First-principles data

monoclinic CoNiSiS4 (space group Cm, #8) by MACE-MPA-0 (machine-learned potential) => lowest q = 0 optical phonon frequency ν_opt (minus sign if imaginary) 88.09 1/cm
In2TeSe (space group R3m) by PET-OMAD-S+D3(BJ) (machine-learned potential) => lowest q = 0 optical phonon frequency ν_opt (minus sign if imaginary) 34.30 1/cm
tetragonal NaLiTe (space group P4/nmm, #129) by LDA => lowest q = 0 optical phonon frequency ν_opt (minus sign if imaginary) 72.45 1/cm
Pb2SeTe (space group R3m), on the lattice of Hg2SeTe by PBEsol => lowest q = 0 optical phonon frequency ν_opt (minus sign if imaginary) 42.55 1/cm
trigonal MgAl2CGe (space group P3m1, #156) by PET-OMat-S (machine-learned potential) => lowest q = 0 optical phonon frequency ν_opt (minus sign if imaginary) 154.6 1/cm
α-Ta2C (space group P-3m1, #164), under biaxial strain of +2.4% in the (0001) plane by PBEsol => lowest q = 0 optical phonon frequency ν_opt (minus sign if imaginary) 122.0 1/cm
alpha-PbO (space group P4/nmm, #129) by PBE+D3(BJ) => lowest q = 0 optical phonon frequency ν_opt (minus sign if imaginary) 80.92 1/cm
tetragonal CuSnO2 (space group P4mm, #99) by LDA => lowest q = 0 optical phonon frequency ν_opt (minus sign if imaginary) 152.5 1/cm
wurtzite CdTe, uniaxial strain ε = +1.5% along [1-100] by PET-OMat-S+D3(BJ) (machine-learned potential) => lowest q = 0 optical phonon frequency ν_opt (minus sign if imaginary) 24.43 1/cm
rhombohedral ordered SnS0.5Se0.5 (space group R-3m, #166) by PET-OMat-S (machine-learned potential) => lowest q = 0 optical phonon frequency ν_opt (minus sign if imaginary) -42.00 1/cm
trigonal TiSiC2 (space group P3m1, #156) by MACE-MPA-0 (machine-learned potential) => lowest q = 0 optical phonon frequency ν_opt (minus sign if imaginary) 94.57 1/cm
hexagonal Hf3Si3N8 (space group P-6, #174) by PBEsol => lowest q = 0 optical phonon frequency ν_opt (minus sign if imaginary) -107.1 1/cm, one-third of the trace of the high-frequency dielectric tensor 5.578, polarization-averaged long-wavelength refractive index 2.362, optical birefringence (extraordinary minus ordinary) 0.068
tetragonal KCdSb (space group P4/nmm, #129), under biaxial strain of -3% in the (001) plane by PET-MAD-S 1.6 (machine-learned potential) => lowest q = 0 optical phonon frequency ν_opt (minus sign if imaginary) 51.03 1/cm
tetragonal PtCoPd (space group I4mm, #107) by MACE-MPA-0 (machine-learned potential) => lowest q = 0 optical phonon frequency ν_opt (minus sign if imaginary) 102.9 1/cm
antiperovskite Li3OCl by SevenNet-0 (machine-learned potential) => lowest q = 0 optical phonon frequency ν_opt (minus sign if imaginary) 86.46 1/cm
tetragonal ZnSnO2 (space group P4mm, #99) by PBE+D3 => lowest q = 0 optical phonon frequency ν_opt (minus sign if imaginary) 154.5 1/cm
orthorhombic La2Ti2O7 (space group Cmc21, #36) by SevenNet-l3i5+D3(BJ) (machine-learned potential) => lowest q = 0 optical phonon frequency ν_opt (minus sign if imaginary) 42.36 1/cm
B20 RhSi by LDA => lowest q = 0 optical phonon frequency ν_opt (minus sign if imaginary) 117.1 1/cm
orthorhombic GaAlBAs3 (space group C2221, #20) by MACE-MPA-0 (machine-learned potential) => lowest q = 0 optical phonon frequency ν_opt (minus sign if imaginary) 79.76 1/cm
orthorhombic ordered Ta0.25Nb0.75As0.5Sb0.5 (space group Pmm2, #25) by PBEsol => lowest q = 0 optical phonon frequency ν_opt (minus sign if imaginary) 56.48 1/cm
tetragonal ordered Hf0.5Zr0.5O2 (space group P-4m2, #115) by PET-OMat-S (machine-learned potential) => lowest q = 0 optical phonon frequency ν_opt (minus sign if imaginary) 73.49 1/cm
hexagonal AlB2N3 (space group P63/mmc, #194), 1.5 GPa by PBE+D3(BJ) => lowest q = 0 optical phonon frequency ν_opt (minus sign if imaginary) -319.1 1/cm
orthorhombic Cu3Cl2Br (space group Immm, #71) by GFN1-xTB (tight binding) => lowest q = 0 optical phonon frequency ν_opt (minus sign if imaginary) 67.10 1/cm
trigonal Al2NP (space group P3m1, #156) by optB86b-vdW => lowest q = 0 optical phonon frequency ν_opt (minus sign if imaginary) 146.1 1/cm